Computed values

La2LuTaO7 in Cmmm; MACE-MPA-0 (machine-learned potential); lowest zone-center optical phonon frequency (negative if imaginary): -122.4 1/cm
HfZr2N3 in P-3m1; DFT (PBEsol) (remark: without LO-TO splitting); maximum zone-center phonon frequency (no LO-TO splitting): 531 1/cm
SnGe4SiN8 in C2/m; PET-OMat-S (machine-learned potential); ΔE_f: -0.07 eV/atom
CaSrTi2O6 in Amm2, -3% equibiaxial strain in (001), other strain components zero; DFT (r2SCAN); electron effective mass: 0.59 m_0
GaAl2P3 in Cm; DFT (PBE); ΔE_f: -0.56 eV/atom
fluorite-type BaCl2; DFT (PBE) (remark: without LO-TO splitting); maximum zone-center phonon frequency (no LO-TO splitting): 153 1/cm
Sb2POBr in P4/nmm, on the lattice of Sb2POCl; DFT (PBEsol); nearest-neighbor distance averaged over all atoms: 2.548 Å; average distance from the Br site to its 9 nearest neighbors: 3.151 Å
Mo3Fe3Ge2 in Pmmm, -4.5% [100] uniaxial strain; DFT (PBE); average volume per atom: 13.8 A^3/atom
NbW in Cmmm; SevenNet-l3i5 (machine-learned potential); G_H: 51.32 GPa; Young's modulus E in the Hill approximation: 143.9 GPa
RbAlSiO4 in P63, on the lattice of KAlSiO4; DFT-LDA; calculated smallest direct gap: 4.614 eV
Al3PAs2 in Imm2, -1% [010] uniaxial strain; DFT (PBEsol); ε(0): 11.2
TlCuO in P4_322; DFT (PBE); calculated band gap E_g: 0.46 eV
RbVCl3 in P6_3/mmc; MACE-MPA-0 (machine-learned potential); lowest zone-center optical phonon frequency (negative if imaginary): 19.12 1/cm
InAl5P6 in P3m1; DFT (PBEsol) (remark: without LO-TO splitting); maximum zone-center phonon frequency (no LO-TO splitting): 468 1/cm
WGeSi in Ibam; DFT (r2SCAN); average volume per atom: 14.2 A^3/atom
RuNiGeSi in Pm; DFT (PBEsol); mean first-shell distance ⟨R⟩ for the Ru site: 2.550 Å